Simulation summary

hexagonal ZrVB₄ in No. 191 | r²SCAN | ħω_p (intraband, unscreened): 5.81 eV | minimum Drude plasma frequency over polarization directions: 5.06 eV | lowest-energy plasmon: 22.45 eV | plasmonic figure of merit −ε′/ε″ at 633 nm: 0.21 | percentage of solar radiation absorbed by an opaque slab: 40 % | daylight transmission at 10 nm thickness: 29 %